When Sr3Ir4Zn2 (C2/m) is calculated with r²SCAN, the average net Bader charge per Sr atom is 1.35 e, the average net Bader charge per Ir atom is -1.08 e and the average net Bader charge per Zn atom is 0.14 e.
We ran r²SCAN on MnAl₂ (Cmmm) and found that its reflectance at 450 nm is 58 %, its reflectance at 550 nm is 59 %, its reflectance at 633 nm is 61 % and its reflectance at 650 nm is 60 %.
We ran r²SCAN on Au4BiSb3 (Pm-3m) and found that its plasma energy ħω_p is 9.16 eV, its √⟨v_F²⟩ is 12.7 ×10⁵ m/s and its electrical resistivity times electron MFP is 7.78 ×10⁻¹⁶ Ω m².
When CuMgZn2S4 (I-42m) is calculated with r²SCAN, the σ_abs/V for a small spherical nanoparticle in water at λ = 400–700 nm is 3.4 μm²/μm³ and the σ_abs/V for a small spherical nanoparticle in water at λ = 700–1350 nm is 12 μm²/μm³.
When IrPd₅ (Cmmm) is calculated with r²SCAN, the atomic volume is 15 Å³ per atom.
We ran r2SCAN+U on La₂ZnNiO₆ (R-3) and found that its absolute value of eQV_zz/h at the zinc nucleus is 1.78 MHz, its highest NQR transition frequency for Zn is 0.535 MHz, its principal EFG component Vzz at the Ni site is -0.43 ×10²¹ V/m², its EFG asymmetry parameter η at the Ni site is 0.00, its absolute value of eQV_zz/h at the nickel nucleus is 1.69 MHz and its highest NQR transition frequency for Ni is 0.843 MHz.
When BiSb₃Te₃S₃ (Cm) is calculated with r2SCAN+rVV10, the occupation n_5s per Te atom is 1.9, the centre of gravity of the occupied Te 5s states with respect to the top of the valence band is -11.17 eV, the occupation n_5p per Te atom is 4.2, the centre of gravity of the occupied Te 5p states with respect to the top of the valence band is -2.68 eV, the occupation n_3p per S atom is 4.6 and the centre of gravity of the occupied S 3p states with respect to the top of the valence band is -3.28 eV.
We ran HSE on Sn₃GeO₈ (Immm) and found that its calculated electronic band gap is 2.9 eV.